Computed values

α-cristobalite SiO2(101) slab bearing 4.9 single silanols (≡Si-OH) per square nanometer of surface, band of the O-H stretch of weakly hydrogen-bonded OH bonded to Si (the higher in wavenumber of 2 such; 2 modes per cell) at the reacting site before the step O-H* + Si(nPr)Cl3 → O-Si(nPr)Cl2* + HCl, 1.6 nm² surface cell by rev-vdW-DF2 (remark: not checked against measurements) -> IR band intensity per simulation cell (electric field along the surface normal) 6.0 km/mol
rutile TiO2, Ga_Ti–V_O center, charge 0, spin 1/2, about C1 symmetry, nucleus: Ga with 5 O at 1.83 to 1.95 Å, part of the defect, 7.3 Å from the atom with the most spin by HSE06 (remark: the defect's images may have set the spin's place; the isotropic part lacks core polarization) -> gallium-69 hyperfine parameter along the principal axis of weakest coupling 0.33 MHz, gallium-69 hyperfine parameter along the principal axis of second-strongest coupling 0.40 MHz, gallium-69 hyperfine parameter along the principal axis of strongest coupling 0.43 MHz
a free-standing (001) film of 6 cation layers cut from tetragonal (P42/nmc) HfO2, indexed on a 3.6 × 3.6 × 5.2 Å cell, with 1 HCl taken up on each face per 25 Å² cell by r2SCAN+rVV10 (remark: not checked against measurements; the film left that phase as it relaxed, and what it became depends on the search) -> cation sublattice layer spacing L1–L2 (L1 at the surface, both faces averaged) 2.619 angstrom, cation sublattice layer spacing L2–L3 (L1 at the surface, both faces averaged) 2.640 angstrom, cation sublattice layer spacing L3–L4 (L1 at the surface, both faces averaged) 2.636 angstrom
transition state in the aqueous cleavage of the Ge-H bond of Ge(GeH3)(SiH3)2-H (a cluster model of SiGe) by HF, 3 further explicit waters, etchant at 1 mol/L, direct path with no adduct; at this point: Ge-F forms, Ge-H breaks and H transfer by ωB97M-V/SMD//B3LYP-D4 -> Ge(central)–H(leaving) Wiberg index 0.45, intrinsic atomic orbital (IAO) charge on the Ge center 0.19 e, q_IAO(leaving H) -0.21 e, Ge-F Wiberg bond order (forming bond) 0.25
C interstitial near the Al2O3/4H-SiC(0001) interface, 4.0 Å into the amorphous Al2O3 from interface 2, the C face, (000-1), of 4H-SiC against Al2O3, bonded to 1 Al + 2 O at charge +2, bonded to 5 Al at charge -4, Fermi level at the VBM of 4H-SiC, against graphite by HISS (remark: one site in one model; includes a wider rearrangement of the stack; not converged with the cell's size; not checked against measurements) -> formation energy of the -2 charge state 9.02 eV
anation of [Ce(H2O)8]³⁺ by NO3⁻ in aqueous medium to yield [Ce(NO3)(H2O)7]²⁺ and H2O, ligand, in any protonation state: nitrate by ωB97M-V/C-PCM//B3LYP-D4 with no outer waters (remark: the same calculation in ωB97M-V/SMD missed its lab check) -> decadic logarithm of the complexation constant at 25 °C 8.0
amorphous indium-gallium oxide (1:2 In:Ga), O atom (bonded to 3 Ga; 3.32 Å from the defect) at interstitial H (charge +1; as a hydroxyl; nearest metals Ga at 2.5 Å, Ga at 2.6 Å, Ga at 2.8 Å, Ga at 2.9 Å and In at 3.1 Å) by LAK on r2SCAN geometries (remark: such values missed their lab check; a learned potential made the glass; includes a lasting rearrangement of the glass) -> ¹⁷O quadrupolar coupling constant C_Q 5.64 MHz
a-SiC:H with 42 at.% H (modeled as Si40C44H60), reaction Si-H + CH3OH → Si-OCH3 + H2 of one molecule with one Si-H bond, bond with the minimum transition-state energy among those sampled by rev-vdW-DF2 on r2SCAN+rVV10 geometries (remark: barely checked against measurements; the glass is a bond-switching model; probably about 0.2 eV too low, to judge by coupled cluster on molecules) -> E_act with respect to the molecule's most favorable state next to the bond 1.47 eV
MoN [#62], C at a vacancy trap on the Mo sublattice, C coordinated to 1 N, host N in off-lattice positions by PBEsol on rescaled r2SCAN geometries (remark: not checked against measurements) -> binding energy of interstitial carbon to the vacancy excluding ZPE (positive for attraction) 0.84 eV, trapping energy of interstitial carbon at the vacancy (positive if trapping is favourable, including r2SCAN zero-point energy) 0.83 eV
amorphous In-Ga-Zn oxide (In:Ga:Zn = 1:4:1), O atom (neighbours Ga at 1.80 Å (which has 4 O), Ga at 2.00 Å (5 O), In at 2.15 Å (6 O); 3.67 Å from the defect) at an O vacancy holding one H (charge -1; as H on metal; the missing O was bonded to 1 In, 2 Ga and 1 Zn; nearest metals Ga at 1.7 Å, Zn at 2.1 Å, In at 2.3 Å, Ga at 2.6 Å and Ga at 3.4 Å) by r2SCAN (remark: such values missed their lab check; a learned potential made the glass; metals trap two of the electrons, and in HSE06 such forms are almost never as stable as charge +1; includes a lasting rearrangement of the glass; the sign means little, as η is near 1) -> ¹⁷O quadrupolar coupling constant C_Q -5.11 MHz, η_Q 0.93
polar orthorhombic ZrO2 (space group Pca2_1) with 6.25% of the cations replaced by Sc and 3.12% of the anions replaced by Cl, zero stress, single Zr30Sc2O62Cl2 SQS, lowest-energy unconstrained switching path found, 32 f.u. reversed by r2SCAN+rVV10 (remark: not checked against measurements) -> energy barrier for polarization reversal 38.8 meV per formula unit
Si, Se_Si–Zn_Si center, net magnetization 1 μB (q = +1), 0 μB (q = 0) by HISS (remark: the carrier changes its orbital on the way; such barriers missed their lab check, and real ones can be far lower) -> E_b (Marcus), electron capture, q = +1 1.80 eV, Marcus barrier for hole capture in charge state 0 0.00 eV
bixbyite In2O3 [#206], Se_O, q = +4, off-site relaxation to a geometry resembling Se_i + neighboring vacancy, w/o free-carrier scattering by PBEsol (partly with r2SCAN force constants) + T-matrix and Boltzmann transport (remark: the same calculation in r2SCAN missed its lab check on dopants that give free carriers; the defect's scattering is probably a little low) -> lattice thermal conductivity (LTC) with 1 × 10^17 defects/cm^3 at T = 300 K 12.8 W/(m K), lattice thermal conductivity (LTC) with 1 × 10^18 defects/cm^3 at T = 300 K 12.6 W/(m K), lattice thermal conductivity at 300 K for a defect concentration of 1 × 10¹⁹ cm⁻³ 11.2 W/(m K), phonon thermal conductivity at 300 K and a defect density of 1 × 10²⁰ cm⁻³ 7.07 W/(m K)
pristine Ta-terminated θ-TaN (0001) surface, ordered monolayer of the phosphonic acid C10H6F17O3P (R-PO(OH)2 → RPO3H* + ½ H2, R = 1H,1H,2H,2H-perfluorodecyl), 3.84 molecules/nm², 2 per cell by rev-vdW-DF2 (remark: this kind of calculation missed its lab check; a head's P has sunk onto the metal, so it's no plain phosphonate; a packing that reacted further is lower, so the layer may not last; a proton has passed between the heads, so the equation gives their average form) -> film thickness from the topmost atom of the uncoated substrate to the topmost atom of the monolayer, ignoring hydrogen 15.6 angstrom
the gas-phase protolysis Nb(OH)2F3 + H2O → Nb(OH)3F2 + HF by transition-state theory with Eckart tunneling on ωB97M-V//ωB97X-D3(BJ) (remark: this method missed its lab check on rates; a lower saddle may exist) -> log10 of the ratio of reaction rate to collision rate at 100 °C in the high-pressure limit -6.2, log10 of the ratio of reaction rate to collision rate at 200 °C in the high-pressure limit -5.8, log10 of the ratio of reaction rate to collision rate at 300 °C in the high-pressure limit -5.5, log10 of the ratio of reaction rate to collision rate at 400 °C in the high-pressure limit -5.3
wurtzite GaN [P63mc], O on N's site next to a vacancy of N, net spin 1 μB at charge +1 and 0 μB at charge 0 by r2SCAN (remark: such values missed their lab check) -> E(q = +1, R_eq of q = 0) − E(q = +1, R_eq of q = +1) 0.73 eV, Huang–Rhys S of the final charge state +1 after a vertical transition at the geometry of charge state 0 26, effective phonon energy ħΩ in charge state +1, along the +1/0 configuration coordinate 24 meV, E(q = 0, R_eq of q = +1) − E(q = 0, R_eq of q = 0) 0.66 eV, Huang–Rhys S of the final charge state 0 after a vertical transition at the geometry of charge state +1 21, effective phonon energy ħΩ in charge state 0, along the +1/0 configuration coordinate 26 meV